Q: What does RPBE//rev-vdW-DF2 give for the reaction MoH2Cp2* → MoHCp2* + H* on Mo(110) (remark: it probably has a faster way to split)?
A: The energy of the transition state relative to the gas-phase reactant is -2.19 eV.

Q: What does rev-vdW-DF2 give for the reaction Ru(C2H5)Cp(CO)2* → Ru(CH3CH)Cp(CO)2* + H* on Ru(10-15) precovered with 8.9 O per nm² (1.69 nm² cell) (remark: this method missed its lab check on clean surfaces' barriers; the layer has a lower arrangement that the search missed; the layer rearranges into a higher form than its reference, and a lower one may exist; the search may have missed a lower arrangement of the layer; any barrier to entering the layer is left out)?
A: The energy of the transition state relative to the gas-phase reactant is -1.02 eV.

Q: What does rev-vdW-DF2 give for the reaction Rh(CH2CHCHCH2)(Cp)* → Rh(cyclo[CCHCHCHCH])(CH2CHCHCH2)* + H* on Rh(111) precovered with 5.7 NH per nm² (1.57 nm² cell) (remark: this method missed its lab check on clean surfaces' barriers)?
A: The energy of the transition state relative to the gas-phase reactant is -0.59 eV and the energy of the transition state less that on the clean surface, both relative to the gas is 1.70 eV.

Task: estimate the rev-vdW-DF2 result for the reaction Ir(CH2CHCHCH2)(Cp)* → Ir(cyclo[CCHCHCHCH])(CH2CHCHCH2)* + H* on Ir(111) precovered with 1.9 (Cp) per nm² (1.61 nm² cell) (remark: this method missed its lab check on clean surfaces' barriers; the layer has a lower arrangement that the search missed; any barrier to entering the layer is left out).
Answer: energy of the transition state relative to the gas-phase reactant -0.56 eV